Relaxed structures from a DFT study of the reaction Sn* + 2 Zn(CH3)2(g) → [2 Zn in Sn's place]* + Sn(CH3)4(g) at a top Sn atom (originally bonded to 5 O) on bare rutile SnO2(110)

They can include metastable forms and reference structures, such as a clean host or a free molecule. Learned potentials proposed many of the starting structures, and made any amorphous part.

A slab (O96Sn47Zn2), relaxed in r2SCAN+rVV10 with the first 72 atoms held:
145
Lattice="11.7086 0 0 4.0184 10.9974 0 0 0 32.5" pbc="T T F"
O 7.163 0.916 6
O 9.784 2.749 6
O 12.405 4.582 6
O 3.318 6.415 6
O 5.939 8.248 6
O 8.56 10.081 6
Sn 5.852 0 7.164
Sn 8.473 1.833 7.164
Sn 11.095 3.666 7.164
Sn 13.716 5.498 7.164
Sn 4.628 7.331 7.164
Sn 7.25 9.164 7.164
O 9.682 0.104 7.285
O 4.644 1.728 7.286
O 12.303 1.937 7.285
O 7.265 3.561 7.286
O 3.216 3.77 7.285
O 9.886 5.394 7.286
O 5.837 5.603 7.285
O 12.507 7.226 7.286
O 8.458 7.436 7.285
O 3.42 9.059 7.286
O 11.079 9.269 7.285
O 6.041 10.892 7.286
Sn 11.706 0 7.57
Sn 2.619 1.833 7.57
Sn 5.24 3.666 7.57
Sn 7.861 5.498 7.57
Sn 10.482 7.331 7.57
Sn 13.104 9.164 7.57
O 7.163 0.916 8.616
O 9.784 2.749 8.616
O 12.405 4.582 8.616
O 3.318 6.415 8.616
O 5.939 8.248 8.616
O 8.56 10.08 8.616
O 11.706 0 9.556
O 2.619 1.833 9.556
O 5.24 3.666 9.556
O 7.861 5.499 9.556
O 10.482 7.332 9.556
O 13.103 9.165 9.556
Sn 7.163 0.916 10.634
Sn 9.784 2.749 10.634
Sn 12.405 4.582 10.634
Sn 3.317 6.415 10.634
Sn 5.939 8.248 10.634
Sn 8.56 10.081 10.634
O 9.226 0.756 10.745
O 5.099 1.077 10.744
O 11.847 2.589 10.745
O 7.72 2.91 10.744
O 2.76 4.421 10.745
O 10.341 4.743 10.744
O 5.381 6.254 10.745
O 12.962 6.576 10.744
O 8.002 8.087 10.745
O 3.875 8.409 10.744
O 10.623 9.92 10.745
O 6.496 10.242 10.744
Sn 1.308 0.916 10.898
Sn 3.929 2.749 10.898
Sn 6.551 4.582 10.898
Sn 9.172 6.415 10.898
Sn 11.793 8.248 10.898
Sn 14.414 10.081 10.898
O 11.706 0 12.166
O 2.619 1.833 12.166
O 5.24 3.666 12.166
O 7.861 5.498 12.166
O 10.482 7.331 12.166
O 13.104 9.164 12.166
O 7.172 0.915 12.723
O 9.791 2.752 12.721
O 12.407 4.579 12.692
O 3.312 6.409 12.721
O 5.936 8.239 12.723
O 8.559 10.082 12.72
Sn 8.487 1.834 13.997
Sn 11.101 3.685 13.989
Sn 13.695 5.499 13.989
Sn 4.622 7.319 13.997
Sn 7.251 9.151 13.985
Sn 9.882 10.991 13.985
O 9.654 0.158 14.149
O 7.304 3.498 14.137
O 9.914 5.348 14.131
O 5.796 5.648 14.149
O 12.54 7.185 14.132
O 3.466 9.001 14.137
O 4.687 1.661 14.159
Sn 2.633 1.812 14.227
O 12.274 1.989 14.169
O 3.177 3.815 14.17
Sn 7.859 5.491 14.238
O 8.422 7.488 14.152
Sn 13.111 9.164 14.238
O 11.042 9.321 14.151
O 6.089 10.829 14.159
Sn 5.243 3.658 14.272
Sn 10.486 7.326 14.254
Sn 4.022 10.992 14.272
O 7.177 0.897 15.333
O 9.796 2.756 15.327
O 12.37 4.632 15.296
O 3.307 6.405 15.327
O 5.952 8.228 15.333
O 8.564 10.075 15.322
O 2.545 1.939 16.276
O 5.288 3.619 16.298
O 7.859 5.481 16.254
O 10.469 7.35 16.288
O 13.121 9.159 16.254
O 4.043 10.936 16.298
Zn 1.395 3.583 16.659
Sn 7.209 0.894 17.319
Sn 9.859 2.708 17.317
Sn 3.331 6.33 17.317
Sn 5.944 8.197 17.319
Sn 8.566 10.073 17.299
O 9.227 0.772 17.573
O 5.169 0.998 17.563
O 7.805 2.823 17.6
O 5.366 6.26 17.573
O 7.997 8.138 17.632
O 3.927 8.299 17.599
O 10.578 9.943 17.633
O 6.546 10.149 17.563
O 11.82 2.511 17.654
O 2.843 4.421 17.654
Sn 6.587 4.541 17.738
Sn 9.126 6.379 17.67
Sn 11.843 8.278 17.67
Sn 14.44 10.033 17.738
Sn 1.296 0.826 17.817
Sn 4.02 2.73 17.817
O 10.242 4.604 17.773
O 13.126 6.621 17.772
Zn 11.8 5.447 18.365
O 10.67 7.064 18.835
O 2.705 1.709 18.892
O 7.792 5.595 18.898
O 13.037 9.263 18.898
O 5.369 3.578 18.965
O 4.055 10.846 18.964

A slab (O96Sn47Zn2), relaxed in r2SCAN+rVV10 with the first 72 atoms held:
145
Lattice="11.7086 0 0 4.0184 10.9974 0 0 0 32.5" pbc="T T F"
O 7.163 0.916 6
O 9.784 2.749 6
O 12.405 4.582 6
O 3.318 6.415 6
O 5.939 8.248 6
O 8.56 10.081 6
Sn 5.852 0 7.164
Sn 8.473 1.833 7.164
Sn 11.095 3.666 7.164
Sn 13.716 5.498 7.164
Sn 4.628 7.331 7.164
Sn 7.25 9.164 7.164
O 9.682 0.104 7.285
O 4.644 1.728 7.286
O 12.303 1.937 7.285
O 7.265 3.561 7.286
O 3.216 3.77 7.285
O 9.886 5.394 7.286
O 5.837 5.603 7.285
O 12.507 7.226 7.286
O 8.458 7.436 7.285
O 3.42 9.059 7.286
O 11.079 9.269 7.285
O 6.041 10.892 7.286
Sn 11.706 0 7.57
Sn 2.619 1.833 7.57
Sn 5.24 3.666 7.57
Sn 7.861 5.498 7.57
Sn 10.482 7.331 7.57
Sn 13.104 9.164 7.57
O 7.163 0.916 8.616
O 9.784 2.749 8.616
O 12.405 4.582 8.616
O 3.318 6.415 8.616
O 5.939 8.248 8.616
O 8.56 10.08 8.616
O 11.706 0 9.556
O 2.619 1.833 9.556
O 5.24 3.666 9.556
O 7.861 5.499 9.556
O 10.482 7.332 9.556
O 13.103 9.165 9.556
Sn 7.163 0.916 10.634
Sn 9.784 2.749 10.634
Sn 12.405 4.582 10.634
Sn 3.317 6.415 10.634
Sn 5.939 8.248 10.634
Sn 8.56 10.081 10.634
O 9.226 0.756 10.745
O 5.099 1.077 10.744
O 11.847 2.589 10.745
O 7.72 2.91 10.744
O 2.76 4.421 10.745
O 10.341 4.743 10.744
O 5.381 6.254 10.745
O 12.962 6.576 10.744
O 8.002 8.087 10.745
O 3.875 8.409 10.744
O 10.623 9.92 10.745
O 6.496 10.242 10.744
Sn 1.308 0.916 10.898
Sn 3.929 2.749 10.898
Sn 6.551 4.582 10.898
Sn 9.172 6.415 10.898
Sn 11.793 8.248 10.898
Sn 14.414 10.081 10.898
O 11.706 0 12.166
O 2.619 1.833 12.166
O 5.24 3.666 12.166
O 7.861 5.498 12.166
O 10.482 7.331 12.166
O 13.104 9.164 12.166
O 7.163 0.918 12.721
O 9.776 2.745 12.706
O 12.405 4.583 12.706
O 3.324 6.421 12.706
O 5.937 8.248 12.721
O 8.559 10.081 12.722
Sn 5.855 0.002 13.99
Sn 8.475 1.834 13.997
Sn 11.084 3.659 13.958
Sn 2.017 5.506 13.958
Sn 4.626 7.331 13.997
Sn 7.246 9.163 13.99
O 9.647 0.162 14.139
O 4.682 1.67 14.149
O 7.306 3.509 14.14
O 5.795 5.655 14.139
O 8.419 7.495 14.147
O 3.454 9.003 14.14
O 11.038 9.326 14.147
O 6.082 10.837 14.149
Sn 2.632 1.814 14.227
O 12.271 1.996 14.153
O 3.171 3.821 14.153
O 9.93 5.344 14.154
O 12.538 7.169 14.155
Sn 10.468 7.351 14.226
Sn 5.243 3.666 14.27
Sn 7.858 5.499 14.271
Sn 13.105 9.168 14.271
Sn 15.723 10.995 14.27
O 7.162 0.916 15.326
O 9.793 2.756 15.309
O 12.405 4.582 15.309
O 3.308 6.408 15.309
O 5.939 8.248 15.326
O 8.56 10.08 15.329
O 2.554 1.926 16.265
O 5.288 3.616 16.288
O 7.812 5.55 16.289
O 10.545 7.242 16.265
O 13.072 9.228 16.289
O 4.046 10.935 16.289
Zn 1.437 3.522 16.762
Zn 11.661 5.646 16.756
Sn 7.193 0.939 17.314
Sn 9.826 2.78 17.314
Sn 3.274 6.385 17.314
Sn 5.907 8.226 17.314
Sn 8.56 10.081 17.315
O 9.21 0.828 17.579
O 5.149 1.015 17.579
O 11.772 2.492 17.602
O 7.781 2.871 17.577
O 2.877 4.46 17.602
O 10.224 4.706 17.599
O 5.319 6.295 17.58
O 13.037 6.673 17.599
O 7.951 8.15 17.581
O 3.89 8.338 17.577
O 10.582 9.99 17.582
O 6.537 10.173 17.578
Sn 6.55 4.583 17.726
Sn 14.414 10.082 17.726
Sn 1.274 0.83 17.825
Sn 4.022 2.752 17.825
Sn 9.078 6.413 17.826
Sn 11.827 8.335 17.827
O 2.659 1.776 18.875
O 10.442 7.389 18.875
O 5.368 3.592 18.965
O 7.733 5.571 18.966
O 13.08 9.309 18.966
O 4.041 10.852 18.965
